Computed values

Calculations on AlIn$_5$As$_6$(010) (Cm, no. 8) (film thickness 19.1 Å) with RPBE (remark: doubtful: it includes the strain energy of another functional's geometry) yield a specific surface energy of 0.4 J/m^2.
Calculations on a (11-20) slab of GaVC2 (P63mc) (film thickness 4.9 Å) with revPBE (remark: doubtful: it includes the strain energy of another functional's geometry) yield a specific surface energy of 1.7 J/m^2.